HSE06-D3(BJ)//r²SCAN+rVV10 predicts that the etch reaction CaF2(s) + HI(g) → CaFI(g) + HF(g) of bulk CaF2 crystal (space group Fm-3m) (remark: only r2SCAN+rVV10 has a lab check's verdict) has an overall reaction energy per atom removed of 4.08 eV. HSE06 on r²SCAN geometries gives an In atom (bonded to 6 O; 3.85 Å from the defect) at an O vacancy (charge 0; the missing O was bonded to 1 In, 2 Ga and 1 Zn; nearest metals Ga at 1.5 Å, Zn at 1.8 Å, In at 2.3 Å, Ga at 2.8 Å and Zn at 3.1 Å) in amorphous oxide with a metal composition of In:Ga:Zn = 1:4:1 (remark: such values missed their lab check, which had only other elements; a learned potential made the glass) a ¹¹⁵In quadrupolar coupling constant C_Q of -126 MHz. r²SCAN with semicore states predicts that a Zn atom (bonded to 4 O at 1.85 to 2.08 Å) in amorphous Ga-Zn oxide (Ga:Zn = 1:2) (defect-free, quenched sample 7) (remark: such values missed their lab check; a learned potential made the glass) has a ⁶⁷Zn quadrupolar coupling constant C_Q of 30.3 MHz. r²SCAN+rVV10 with HSE06 band edges + a polaron self-interaction correction predicts that a K atom occupying a Cd lattice site (KCd) in wurtzite CdS (space group No. 186) (remark: a charge may not be stable; this method missed its lab check on levels) has an E_ZPL (electron capture, initial charge 0) of 1.58 eV, a lattice reorganization energy λ (e⁻ capture, initial q = 0) of 0.37 eV, an average phonon energy ⟨ħω⟩ for electron trapping at a defect of charge 0 of 22 meV, a lower-bound Huang-Rhys factor for capture of an electron by the defect with charge 0 of 17.0, a classical barrier for electron capture by multiphonon emission at a center of charge 0 of 0.98 eV and a PL band width W(300 K) for electron capture by the 0 state of 0.34 eV.